Crystal, Space group, Theory, Remark, Result
Au4BaGe2, C2/m, r²SCAN, -, resistivity–mean free path product along the worst axis 45.0 ×10⁻¹⁶ Ω m²
C22H19CuN3O5S, P1, r2SCAN+rVV10, -, shortest N–Cu distance 1.96 angstrom
AlPd2Mg3, Fd-3m, r²SCAN, -, free-carrier plasma energy without interband screening 5.06 eV; first (lowest) plasmon energy 11.15 eV; negative of the ratio of the real to the imaginary part of the permittivity at 633 nm 0.52; absorptance averaged over the solar spectrum in the opaque limit 30 %; T_lum (film thickness 10 nm) 23 %; interband ε_2 averaged over 800–2500 nm 29
Sn2CaBa, Cmcm, r²SCAN, -, Ba 5d PDOS at E_F (states/eV/Ba atom) 0.36; Ca 3d PDOS at E_F (states/eV/Ca atom) 0.30; Sn 5s PDOS at E_F (states/eV/Sn atom) 0.018; Sn 5p PDOS at E_F (states/eV/Sn atom) 0.24
SnInTi6, Pm-3, r²SCAN, "metallic, and in good metals electrons carry most of the heat", "Pugh's ratio B/G 1.77; longitudinal sound velocity v_L 5.78 km s⁻¹; transverse elastic wave velocity v_t 3.28 km s⁻¹; Debye sound velocity v_D 3.65 km s⁻¹; Debye temperature 412 K; κ_ph,min 0.99 W/m·K"
NbTa2Ge6, C222, r²SCAN, -, atomic volume 16.1 Å³/atom
Ti4C2AsTe, P-6m2, r²SCAN, -, bulk modulus K 164 GPa
Ti3ZrC2S2, P3m1, r²SCAN, -, Fermi-level density of states 0.21 per eV per atom
C13H15ClN2O, P21, r2SCAN+rVV10, -, formation energy from the elements -0.15 eV atom⁻¹
PtNbB, Cmcm, r²SCAN, -, electron occupation of the 4d subshell per niobium atom 4.1; occupied Nb 4d band center relative to the Fermi level -3.48 eV; electron occupation of the 5d subshell per platinum atom 8.9; occupied Pt 5d band center relative to the Fermi level -3.75 eV; electron occupation of the 2p subshell per boron atom 2.5; occupied B 2p band center relative to the Fermi level -4.93 eV
AlZn3Ni12, P4/mmm, r²SCAN, -, on-site magnetic moment m_Al -0.03 μ_B
PtYCa2O6, P21/c, r²SCAN, -, elastic shear modulus 63.0 GPa; Young's modulus 166 GPa; Poisson's coefficient ν 0.32; calculated density 5.95 g/cm3; bulk modulus B 151 GPa; universal anisotropy index (5G_V/G_R + K_V/K_R − 6) 0.29
CsHPO3F, P-1, r²SCAN, -, mean Bader charge on cesium atoms 0.93 e; mean Bader charge on hydrogen atoms 0.66 e; mean Bader charge on phosphorus atoms 3.87 e; mean Bader charge on oxygen atoms -1.53 e; mean Bader charge on fluorine atoms -0.85 e
WTiNiO6, P-31c, r2SCAN+U, -, "Pugh's ratio B/G 1.95; longitudinal sound velocity v_L 6.37 km s⁻¹; transverse elastic wave velocity v_t 3.52 km s⁻¹; Debye sound velocity v_D 3.92 km s⁻¹; Debye temperature 529 K; κ_ph,min 1.5 W/m·K"
Sn3PtLa3, C2/m, r²SCAN, -, electron occupation of the 5d subshell per lanthanum atom 2.1; occupied La 5d band center relative to the Fermi level -2.00 eV; electron occupation of the 4f subshell per lanthanum atom 0.1; occupied La 4f band center relative to the Fermi level -1.60 eV; electron occupation of the 5d subshell per platinum atom 9.0; occupied Pt 5d band center relative to the Fermi level -3.30 eV
Al2Rh4MgSc, P4/mmm, r²SCAN, -, interband imaginary permittivity ε″ at 0.5 eV 32; interband imaginary permittivity ε″ at 0.75 eV 32; interband imaginary permittivity ε″ at 1 eV 33; interband imaginary permittivity ε″ at 1.25 eV 27; interband imaginary permittivity ε″ at 1.5 eV 22; interband imaginary permittivity ε″ at 2 eV 20